Calculated properties

- GeSbAsTe [R3m, no. 160]: HSE06 theoretical Eg 0.00 eV
- AgGaSi2P4 [I-4, no. 82]: r2SCAN+rVV10 theoretical Eg 1.39 eV
- Ba2Hg(BO3)2 [C2/m, no. 12]: r2SCAN0 theoretical Eg 5.19 eV
- In2B3Se3 [P-1]: HSE06 theoretical Eg 1.88 eV
- Ge4Si5O18 [C2/c]: HSE06 theoretical Eg 5.86 eV
- CaHf5TiTaCo7Sb8 [R3m, no. 160]: r2SCAN theoretical Eg 0.00 eV
- lutetium hydride oxide (LuHO) [F-43m, no. 216]: HSE06 theoretical Eg 5.04 eV
- BiCuTe2 [R3m, no. 160]: HSE06 (remark: without spin-orbit coupling) theoretical Eg 0.85 eV